Computed values

At the HSE06@PBE level, a (10-10)-oriented 6H-ZnS surface (space group P6_3mc) (10.9 Å thin film) shows a conduction band minimum below the vacuum level of 3.73 eV. As measured, ZnS (phase not stated) has an electron affinity of 3.9 eV (300 K).
At the r2SCAN level, a slab model of the (100) surface of HfO2 (approx. thickness 12 Å, S instead of the outermost O) shows a conduction band minimum below the vacuum level of 4.94 eV.
At the HSE06 level, the (001) surface of CsI (space group Fm-3m) (15.3 Å film) shows a conduction band minimum below the vacuum level of 1.25 eV. In experiments on CsI (Pm-3m), the electron affinity is 0.1 eV.
At the HSE06@PBE level, a P_{S} center in a sheet of In6TeSe3S2 (1/6 substitution) (remark: doubtful) shows a conduction band minimum below the vacuum level of 5.46 eV.
At the PBE+D3 level, a (110)-oriented SnSiO4 surface (space group C222_1) (15.3 Å thin film) shows a conduction band minimum below the vacuum level of 5.90 eV.
At the vdW-DF-cx level, a (001)-oriented CsGaS2-mC16 surface (11.0 Å thin film) shows a conduction band minimum below the vacuum level of 2.72 eV.
At the r2SCAN level, a (11-20)-oriented HgZnSeTe surface (space group R3m) (4.3 Å thin film) shows a conduction band minimum below the vacuum level of 3.73 eV.
According to LDA, a 2D form of ZrSSe (space group P-3m1) (1-layer) (remark: doubtful) has a conduction band minimum below the vacuum level of 5.45 eV.